PET-OMAD-S (machine-learned potential) run on Ti4CN3 (P4/mmm, tetragonal) finished: ΔHf = -1.73 eV atom⁻¹
PET-OMat-S+D3(BJ) (machine-learned potential) run on MgCaCl2Br2 (Cm) finished: ΔHf = -2.22 eV atom⁻¹
DFT (PBEsol) run on MnCoPd (P3m1) finished: ΔHf = 0.19 eV atom⁻¹
DFT (PBEsol) run on Mo2ZrCN2 (I4/mmm) finished: ΔHf = -0.56 eV atom⁻¹
DFT (PBE) run on NbCu (R-3m) finished: ΔHf = 0.25 eV atom⁻¹
PW91 run on LuLaO2S (P3m1, trigonal) (remark: doubtful: it includes the strain energy of another functional's geometry) finished: ΔHf = -2.76 eV atom⁻¹
DFT (PBE) run on anti-La2O3-type Mg3Sb2 finished: ΔHf = -0.36 eV atom⁻¹ [measured: formation enthalpy -300.1 kJ/mol]
DFT (PBE) run on NbZrCN (R3m, rhombohedral) (remark: doubtful: it includes the strain energy of another functional's geometry) finished: ΔHf = -1.15 eV atom⁻¹
PBE+U run on FeScF5 (Cmcm, orthorhombic) finished: ΔHf = -3.52 eV atom⁻¹
SevenNet-l3i5 (machine-learned potential) run on SrScIr4 (F-43m) finished: ΔHf = -0.47 eV atom⁻¹
DFT (PBEsol) run on HfZr3Se8 (Cmmm) finished: ΔHf = -1.03 eV atom⁻¹
DFT (PBE) run on YScAlN3 (Imm2) (remark: doubtful: it includes the strain energy of another functional's geometry) finished: ΔHf = -1.40 eV atom⁻¹
DFT (LDA) run on In4GaN5 (R-3m) (remark: doubtful: it includes the strain energy of another functional's geometry) finished: ΔHf = -0.22 eV atom⁻¹
DFT (LDA) run on NiCdO2 (R-3m, rhombohedral) (remark: doubtful: it includes the strain energy of another functional's geometry) finished: ΔHf = -1.09 eV atom⁻¹
PET-OMAD-S (machine-learned potential) run on Al3NSb2 (Immm, orthorhombic) (remark: doubtful: it includes the strain energy of another functional's geometry) finished: ΔHf = -0.13 eV atom⁻¹
PET-OMat-S (machine-learned potential) run on L10 FeNi (P4/mmm) finished: ΔHf = -0.06 eV atom⁻¹